Computed values

r2SCAN meta-GGA predicts that CaYCu2Ge2 (space group P-3m1) has a color coordinate L* of 80, an a* of -4, a CIELAB b* of 19 and a metric chroma C*ab of 19.
r²SCAN+rVV10 gives La4Rh2I (space group R-3m) a ħω_p of 2.51 eV, an rms electron group velocity at EF of 2.98 ×10⁵ m/s, a product of resistivity and mean free path of 25.3 ×10⁻¹⁶ Ω m², a smallest principal plasma frequency of 1.80 eV, a maximum plasma frequency of 2.79 eV and a resistivity × MFP along the best axis of 21.6 ×10⁻¹⁶ Ω m².
r2SCAN meta-GGA predicts that Ba2SmOsO6 (space group Fm-3m) has a net moment of the non-4f electrons of 0.00 μB per formula unit.
r2SCAN meta-GGA predicts that Sc3Os2Al (space group P4/mmm) has an absorptive part ε2 of the interband dielectric function averaged from 800 to 2500 nm of 22.
r2SCAN meta-GGA predicts that BaLaMn2S5 (space group P4/mmm) (remark: metallic, and in good metals electrons carry most of the heat) has a K/μ of 2.46, a vl of 4.67 km/s, a shear-wave speed cs of 2.40 km/s, a vm of 2.69 km/s, a Debye temperature (ΘD) of 281 K and a minimum lattice thermal conductivity κ_min of 0.65 W/mK.
r2SCAN meta-GGA predicts that GeOSe (space group Cc) has an electric field gradient Vzz at Ge of -4.03 ×10²¹ V/m², a (Vxx − Vyy)/Vzz at the Ge site of 0.77, a Ge quadrupolar coupling magnitude of 19.1 MHz, a highest NQR transition frequency for Ge of 3.02 MHz, an electric field gradient Vzz at O of 12.1 ×10²¹ V/m² and a (Vxx − Vyy)/Vzz at the O site of 0.53.
r2SCAN meta-GGA gives Mn2Pd4Au3 (space group C2/m) a Fermi-level density of states of 0.26 per eV per atom.
HSE06 hybrid DFT gives C2H6N8O3 (space group P-1) a calculated VBM–CBM gap of 3.0 eV.
r²SCAN+rVV10 shifted to the HSE06 gap predicts that Mg2P2Se6 (space group C2/m) has a refractive index at 589 nm normal to the ab plane of 2.37, a refractive index at 589 nm for light polarized along b of 2.79 and a refractive index n along [100] at λ = 589 nm of 2.79.
r2SCAN meta-GGA gives V5Cr4Ir (space group P4/mmm) a V 3d projected DOS at the Fermi level (states/eV per V atom) of 0.70, a Cr 3d projected DOS at the Fermi level (states/eV per Cr atom) of 0.42 and an Ir 5d projected DOS at the Fermi level (states/eV per Ir atom) of 0.27.
HSE06 hybrid DFT predicts that CsSbF4 (space group Pbam) has a calculated VBM–CBM gap of 5.8 eV.
r2SCAN meta-GGA gives Y2Ti3Ge4 (space group P21/c) an electric field gradient Vzz at Y of -1.94 ×10²¹ V/m² and a (Vxx − Vyy)/Vzz at the Y site of 0.96.